Simulation summary

## Ga3IrY2 (10-10) surface (space group #194), film thickness 4.7 Å
HSE06 hybrid DFT results
theoretical band gap Eg: 0.00 eV